{"compound": "Sc2ZrGeO7", "space_group": "Cmc21, no. 36", "method": "HSEsol", "calculated minimum direct energy gap [eV]": 3.421}
{"compound": "PbY2ZrO6", "space_group": "I-42m, no. 121", "method": "PBE", "calculated minimum direct energy gap [eV]": 2.267}
{"compound": "CaZnF4", "space_group": "P4/mmm, no. 123", "method": "HSE06@PBE", "calculated minimum direct energy gap [eV]": 6.540}
{"compound": "SnSi5C6", "space_group": "C2, no. 5", "system": "+2.4% biaxial strain parallel to (100)", "method": "GLLB-SC", "calculated minimum direct energy gap [eV]": 2.586}
{"compound": "ordered Ge0.25Si0.75", "space_group": "R3m, no. 160", "system": "(0001) plane strained biaxially by +1.5%, remaining dimensions unchanged", "method": "HSE06@PBE", "calculated minimum direct energy gap [eV]": 1.446}
{"compound": "BeZn3S4", "space_group": "P3m1, no. 156", "system": "-1% biaxial strain parallel to (11-20)", "method": "PBEsol", "calculated minimum direct energy gap [eV]": 2.623}
{"compound": "orthorhombic PdS2", "space_group": "Pbca", "system": "-1.5% biaxial strain in the (001) plane", "method": "rev-vdW-DF2", "remark": "doubtful: the gap is so narrow that the bands may be crossed or inverted", "calculated minimum direct energy gap [eV]": 0.901}
{"compound": "ordered Sn0.5Ge0.5O", "space_group": "P4/nmm, no. 129", "method": "PBE0@PBE", "calculated minimum direct energy gap [eV]": 2.155}